{"formula": "AlLiI4", "sg": "No. 82", "xc": "HSE06", "C13 [GPa]": 4.36, "C33 [GPa]": 8.87, "C44 [GPa]": 4.52, "Poisson's ratio (Hill)": 0.232, "longitudinal sound speed in the polycrystalline material [km/s]": 1.518, "polycrystalline transverse sound velocity [km/s]": 0.897}
{"formula": "WCaS4", "sg": "No. 88", "xc": "PBEsol", "C13 [GPa]": 32.20, "C33 [GPa]": 48.78, "C44 [GPa]": 11.95, "Poisson's ratio (Hill)": 0.358, "longitudinal sound speed in the polycrystalline material [km/s]": 3.779, "polycrystalline transverse sound velocity [km/s]": 1.779}
{"formula": "CaSr2O3", "sg": "No. 164", "xc": "PBEsol", "C13 [GPa]": 59.68, "C33 [GPa]": 183.0, "C44 [GPa]": 68.71, "Poisson's ratio (Hill)": 0.236, "longitudinal sound speed in the polycrystalline material [km/s]": 6.327, "polycrystalline transverse sound velocity [km/s]": 3.720}
{"formula": "Ba2PI", "sg": "R3m", "xc": "PBEsol", "C13 [GPa]": 17.14, "C33 [GPa]": 49.84, "C44 [GPa]": 14.24, "Poisson's ratio (Hill)": 0.285, "longitudinal sound speed in the polycrystalline material [km/s]": 3.160, "polycrystalline transverse sound velocity [km/s]": 1.733}